Simulation summary

| Compound | Symmetry | System | Functional | Remark | Result |
|---|---|---|---|---|---|
| La-doped m-Hf<sub>0.5</sub>Zr<sub>0.5</sub>O<sub>2</sub> (space group P21/c), 6.25 cat.% La, with 1.56% compensating and 1.56% uncompensated vacancies on the O sites | - | stress-free, one quasi-random Hf15Zr15La2O62 cell | HSE06 hybrid DFT | not checked against measurements | shortest edge of the pseudocubic cell 5.152 Å; middle edge of the pseudocubic cell 5.221 Å; longest edge of the pseudocubic cell 5.325 Å |
| amorphous InGaZnO<sub>4</sub> cooled from the melt at 3 K/ps | - | O atom (bonded to 2 In and 2 Zn; 2.46 Å from the defect) at an O vacancy holding two H (charge 0; as two H on metals; the missing O was bonded to 2 In and 1 Zn; nearest metals In at 2.0 Å, In at 2.1 Å, Zn at 2.2 Å, Ga at 2.9 Å and Zn at 3.3 Å) | HSE06 on r²SCAN geometries | such values missed their lab check; a learned potential made the glass | quadrupole coupling C_Q of ¹⁷O -4.26 MHz |
| gaseous BCl(PH3)⁻ | - | doublet, rearranged, anion of: chloro(phosphine)boron | ωB97X-D3(BJ) | - | Hirshfeld charge on the B atom -0.25 e; Hirshfeld charge on the Cl atom -0.31 e; Hirshfeld spin population on the B atom 0.65; Hirshfeld spin population on the Cl atom 0.11 |
| bare Mo(110) | - | reaction C2H5S* + H2 → C2H6S + H* at a full inhibitor layer of diethyl sulfide (bound by Et2S → C2H5S* + C2H5*; 2.6 per nm²), 1.54 nm² cell | rev-vdW-DF2//r²SCAN+rVV10 | r2SCAN+rVV10 missed its lab check on layers' densities and losses; the reference surface relaxed to a lower form | reaction energy (from the separated reactants to the adsorbed products) 0.37 eV; reaction energy (from the separated reactants to the separated products) 1.80 eV; desorption energy of the gaseous product 1.43 eV |
| barium and niobium co-doped tetragonal-phase ZrO<sub>2</sub> (P42/nmc), at 3.12% and 6.25% of cation sites, respectively | - | stress-free, one quasi-random Zr29Nb2BaO64 cell | r²SCAN+rVV10 | not checked against measurements; the tetragonal cell is distorted, and is tetragonal only on average | shortest edge of the pseudocubic cell 5.101 Å; middle edge of the pseudocubic cell 5.116 Å; longest edge of the pseudocubic cell 5.234 Å |
| B2 AlIr | Pm-3m | - | PBEsol + Boltzmann transport | the same calculation in r2SCAN missed its lab check | electron mean free path at 295 K, as ρλ over the phonon-limited resistivity 70.7 nm; current-weighted electron mean free path at 295 K 117 nm |
| gaseous InH(OH2) | - | name: aquahydridoindium | ωB97X-D3(BJ) | - | Hirshfeld charge on the In atom 0.17 e; Hirshfeld charge on the lone H on the central In -0.24 e; Hirshfeld charge on the aqua ligand 0.08 e |
| the gas-phase dissociation FeCp(SiH3)(CO)⁺ (rearranged) → FeCp(SiH3) + CO⁺ | - | - | ωB97M-V//ωB97X-D3(BJ) | not checked against measurements; a ground state's spin is unsure | dissociation energy at 0 K 8.21 eV |
| SiO<sub>2</sub> on Si<sub>0.75</sub>Ge<sub>0.25</sub>(001) pseudomorphic to Si | - | Si dangling bond (backed by two Si and one Ge, a model of the Pb1 centre) near the interface, 1.0 Å into the Si0.75Ge0.25 from interface 1, total charge 0, reaction: Si• + HF → Si-F + H | RPBE | one path at one site in one model; a route with other bond changes is lower; an end point may not be fully relaxed; more than one step, with one saddle converged; not checked against measurements | energy of the transition state relative to the neutral dangling bond alone and HF in the gas 2.01 eV |
| two-atom system of uncharged Rb and Sn in free space | - | lowest electronic state found, relative to the separate atoms | scalar-relativistic r²SCAN | not checked against measurements | interaction energy (1.3 Å apart) 71.32 eV; interaction energy (1.4 Å apart) 49.74 eV; interaction energy (1.5 Å apart) 34.82 eV; interaction energy (1.6 Å apart) 24.43 eV; interaction energy (1.8 Å apart) 12.11 eV; interaction energy (2 Å apart) 5.992 eV |
| aqueous conversion of [CoCl2(H2O)4] (octahedral, quartet) to [CoCl2(H2O)3] (trigonal bipyramidal, quartet) | - | balanced by liquid water | ωB97M-V/SMD//B3LYP-D4 with 12 explicit outer waters and a learned potential's vibrations | not checked against measurements; unsure by about 10 kJ/mol | standard Gibbs energy change at 25 °C 15.0 kJ/mol |
| cubic Fe (iron) | Im-3m | (110) cleavage through a layer of substitutional Sb on Fe sites, 4.55 Sb per nm² or 1 per 4 primitive cells of the plane, neutral cell, cut between atomic planes 1.97 Å apart | r²SCAN+rVV10 on rescaled PBEsol geometries | the same calculation in PBEsol missed its lab check | change in the relaxed work of separation per Sb atom (its segregation energy from the crystal to the new surface, negative if it embrittles) -2.28 eV; relative change in the relaxed work of separation (from the pure crystal's) -27.6 % |